First-principles data

Task: estimate the DFT-r2SCAN result for the (K_Sn + H_i) complex in romarchite (stannous oxide) (charge 0, C1 but nearly Cs symmetry) (remark: the structure may be metastable in r2SCAN).
Answer: hydrogen–oxygen bond distance in the defect center 0.982 Å and total spin magnetic moment 0 Bohr magnetons

Task: estimate the DFT-r2SCAN result for the (Sc_Hf + H_i) complex in hafnium dioxide (Pca21) (charge 0, C1 symmetry).
Answer: hydrogen–oxygen bond distance in the defect center 0.971 Å, d(H···O) from the defect H to the closest acceptor it faces 2.05 Å and total spin magnetic moment 0 Bohr magnetons